Simulation summary

At the rev-vdW-DF2 on r²SCAN+rVV10 geometries level, one He atom on free-standing graphene with a divacancy (remark: r2SCAN+rVV10 missed its lab check on the few such cases measured; partly strain, at r2SCAN+rVV10's lattice constant) shows a relative energy of the membrane-crossing TS (free gas + sheet = 0) of 3.06 eV and a translocation barrier measured from the physisorption minimum of 3.08 eV.

According to r²SCAN + T-matrix and Boltzmann transport, the Mn_In defect in indium phosphide (InP) (defect charge -1, spin moment 5 μB, phonon-electron scattering not included) (remark: this method missed its lab check on dopants that give free carriers; the defect's scattering is probably a little low; leaves out scattering by the defect's spin or reorientation; the change in the bonds probably reaches beyond the atoms calculated) has a defect density required to reduce the lattice thermal conductivity by 10% at 300 K of 1e+19 per cm³ and a defect density required to reduce the lattice thermal conductivity by 50% at 300 K of 1.5e+20 per cm³.

At the r2SCAN level, an excess Zn atom dissolved in P-doped SiO2 glass with P:Si of 1:8 (+2 charge state, Fermi level at the middle of the gap, averaged over supercells using the most stable site in each) (remark: not checked against measurements; the glass is a bond-switching model) shows a solution energy relative to bulk Zn of 2.16 eV and a solution energy with a gas-phase Zn atom as reference of 0.69 eV.

According to ωB97M-V//ωB97X-D3(BJ), the gas-phase ion-pair formation e⁻ + TaCl(OMe) → Ta(OMe)⁺ + Cl⁻ + e⁻ (remark: not checked against measurements; a ground state's spin is unsure; spin-contaminated) has a thermodynamic threshold (T = 0 K) of 8.48 eV.

At the r2SCAN level, an O atom (bonded to 2 In and 2 Ga; 2.46 Å from the defect) at an O vacancy (charge 0; the missing O was bonded to 1 In and 2 Ga; nearest metals Ga at 1.3 Å, Ga at 1.7 Å, In at 2.5 Å, Ga at 3.1 Å and Ga at 3.4 Å) in amorphous 1:4:1 indium-gallium-zinc oxide (remark: not checked against measurements; a learned potential made the glass; with the core hole its sign may differ) shows an initial-state chemical shift of the O 1s binding energy from its mean in the defect-free film of 0.03 eV and an initial-state ΔBE(O 1s) vs. the same atom without the defect of 0.28 eV.

According to LC-ωPBE-D3(BJ)/SMD//B3LYP-D4, the aqueous cleavage of the Si-O bond of Si(OSi(OH)3)2F-OSi(OH)3 (a cluster model of SiO2) by HF (with 3 extra explicit water molecules and 1 M etchant, via an associative route) (remark: this method missed its lab check; the change with temperature is unreliable) has a log10 of the Eyring rate constant per bond (s⁻¹) at 80 °C and 1 M etchant of 3.0.

According to B2GP-PLYP-D3(BJ)//ωB97X-D3(BJ), the Sc–H bond in gas-phase ScH (remark: not checked against measurements; a ground state's spin is unsure) has a BDE at 0 K of 2.12 eV.

At the r²SCAN with semicore states level, an O atom (bonded to 1 In and 3 Zn at 1.94 to 2.14 Å) in non-crystalline In-Zn oxide of metal composition In:Zn = 1:5 (pristine, quenched model 2) (remark: such values missed their lab check; a learned potential made the glass) shows a ¹⁷O NMR quadrupolar coupling parameter C_Q of 1.56 MHz.

According to r²SCAN-D4//PBE0-D3(BJ), the gas-phase reaction MnCl(CO)5 → MnCl(CO)4 + CO (remark: this method missed its lab check) has a ΔH_diss(298 K) of the bond of 126.4 kJ mol⁻¹.

According to r2SCAN, a Ga atom (bonded to 4 O; 2.94 Å from the defect) at interstitial H (charge -1; as a hydroxyl; nearest metals Zn at 2.3 Å, Ga at 2.5 Å, Zn at 2.8 Å, Ga at 2.9 Å and Ga at 3.2 Å) in amorphous InGaZnO₄ (a-InGaZnO₄) (remark: not checked against measurements; a learned potential made the glass; it may ionize in a larger cell; metals trap two of the electrons, and in HSE06 such forms are almost never as stable as charge +1; includes a lasting rearrangement of the glass; without the cell's charged background, about 0.2 eV higher per unit of positive charge; with the core hole its sign may differ) has an initial-state chemical shift of the Ga 1s binding energy from its mean in the defect-free film of 0.05 eV and an initial-state ΔBE(Ga 1s) vs. the same atom without the defect of 0.01 eV.

According to ωB97M-V with measured sublimation enthalpies and rev-vdW-DF2's formation energy of the solid, the reaction 1/2 [RhCl(PF3)2]2(g) + 3/2 [Al(CH3)2Cl]2(g) + 2 H2(g) → RhAl(s) + 2 Al(CH3)Cl2(g) + 2 PF3(g) + 4 CH4(g) (remark: this method missed its lab check) has a ΔrH(298 K) of -2.63 eV.

According to B2GP-PLYP-D3(BJ)//ωB97X-D3(BJ), the appearance of F⁺ from gaseous CoF₂(NH₂) under electron impact (co-products: CoF(NH₂) + 2 e⁻) (remark: not checked against measurements) has a thermodynamic threshold (T = 0 K) of 20.60 eV.

At the RPBE//rev-vdW-DF2 level, c-[CH₂CH₂CH₂CH₂CH] adsorbed on MnP-structured RhSi(011) with Si termination (axis order b < a < c) (remark: the same calculation in rev-vdW-DF2 missed its lab check) shows an E_form using CH₄ gas and H₂ gas as references of 4.50 eV.

At the optB88-vdW//r²SCAN+rVV10 level, (1,3-cyclohexadiene)(p-cymene)ruthenium adsorbed on a full inhibitor layer of (dimethylamino)trimethylsilane (bound by SiMe3(NMe2) → SiC5H14N* + ½ H2; 1.9 per nm²) on bare Ru(0001) surface (supercell area of 1.57 nm²) (remark: not checked against measurements) shows an adsorption energy for molecular (undissociated) adsorption, negative if favorable of -0.76 eV.

At the RPBE ΔSCF on r²SCAN+rVV10 geometries level, an N atom (bonded to 2 C and Hf, and to Ti of the surface; one of 2 alike) of intact adsorbed HfCp(NMe2)3 on clean C54-TiSi₂(001) (areal coverage of 0.64 per square nanometer) (remark: its lab check passed, but had no case like this; the thin slab distorts; the surface is metastable, as it has a lower form; partly dissociated, with a bond stretched by over 18%) shows a N 1s binding energy (referenced to the Fermi level, calibrated to one measured line) of 398.46 eV.

At the r²SCAN-D4//ωB97X-D3(BJ) level, the gas-phase dissociative electron attachment e⁻ + SiMeCl2 → SiMeCl + Cl⁻ (remark: not checked against measurements) shows a thermodynamic threshold (T = 0 K) of 0.11 eV.